DFT-PBEsol predicts that monoclinic CdAu<sub>5</sub>Pd<sub>6</sub> in No. 10 (remark: without LO-TO splitting) has a highest Γ-point phonon frequency of 196 cm-1.